Computed values

V3Sb on c-BN(001) was studied in r2SCAN with HSE06 band edges (remark: this method failed its lab check), where its electron barrier equals 2.92 eV and its hole barrier equals 2.86 eV.
P41212 Ti5Si4(100) on P63mc InN(10-10) was studied in r2SCAN+rVV10 with HSE06 band edges (remark: this method failed a lab check: a barrier's change between two metals on one substrate), where its electron barrier equals -0.74 eV and its hole barrier equals 1.42 eV.
Within r2SCAN with HSE06 band edges, ScGe on GaN(10-10) (remark: this method failed its lab check) is found to have an electron barrier of 0.69 eV and a hole barrier of 2.46 eV.
Ccce AuSn4(010) on P42/m PdS(001) was studied in r2SCAN+rVV10 with HSE06 band edges (remark: this method failed a lab check: a barrier's change between two metals on one substrate), where its electron barrier equals -0.12 eV and its hole barrier equals 1.00 eV.